Computed values

formula & space group & system & theory & remark & result \\
\hline
HfTiO$_{4}$ & No. 119 & +2% axial strain along [001] at fixed cross-section & PET-OMAD-S (machine-learned potential) & without LO-TO splitting & highest zone-center phonon frequency 661 cm⁻¹ \\
SrPbTi$_{2}$O$_{6}$ & No. 38 & (001)-plane biaxial strain: -1% & PBE & doubtful & mean electron effective mass 0.75 electron masses \\
L12 Pt3Zn & Pm-3m & - & PBE+rVV10L & - & density of states within about 0.2 eV of the Fermi level 0.890 states/eV per atom; mean Fermi velocity 4.331 10⁵ m/s \\
Zn$_{6}$SSe$_{5}$ & No. 146 & - & PBEsol & without LO-TO splitting & highest zone-center phonon frequency 294 cm⁻¹ \\
In2SeS & R3m & - & PBE+D3(BJ) & - & hole mass (harmonic mean over directions) 0.170 m_e; shear modulus (Hill average) 15.45 GPa; Young's modulus (Hill average) 39.25 GPa; elastic constant C11 68.91 GPa; elastic constant C12 22.79 GPa \\
YNi$_{2}$Si$_{2}$ & No. 139 & -1% strain applied along the [001] axis & PBEsol & - & mean transverse strain 0.344 % \\
Ag$_{3}$Cu$_{3}$SnP & No. 25 & - & PBE & - & density of states within about 0.2 eV of the Fermi level 0.239 states/eV per atom \\
PbSrZr$_{2}$O$_{6}$ & No. 121 & - & MACE-MPA-0 (machine-learned potential) & - & lowest optical phonon at the zone centre (negative if imaginary) -91.69 cm⁻¹ \\
Zr$_{3}$O & No. 167 & - & r2SCAN & - & formation energy -1.53 eV per atom \\
L12 Ni$_{3}$Pt & No. 221 & (001)-plane biaxial strain: +1.5% & PBE & - & volume 12.3 Å³ per atom \\
ordered K0.5Li0.5HS & P-4m2 & - & r2SCAN & doubtful & hole mass (harmonic mean over directions) 1.189 m_e \\
cubic CsSnBr3 & Pm-3m & - & PBEsol & - & volume 38.7 Å³ per atom \\
NaAlTe$_{2}$ & No. 140 & - & PBEsol & doubtful & hole mass (harmonic mean over directions) 0.479 m_e \\
MnAuAl$_{4}$ & No. 97 & +1.5% strain applied along the [001] axis & PBE & - & mean transverse strain -0.604 % \\
lanthanum chromium oxide & P63/mmc & - & SevenNet-0 (machine-learned potential) & without LO-TO splitting & highest zone-center phonon frequency 653 cm⁻¹ \\
TiV$_{3}$O$_{8}$ & No. 10 & at 5 GPa & rSCAN & - & density of states within about 0.4 eV of the Fermi level 0.399 states/eV per atom; spin polarisation near the Fermi level 99.48 %; largest spin moment on one atom 1.285 μB \\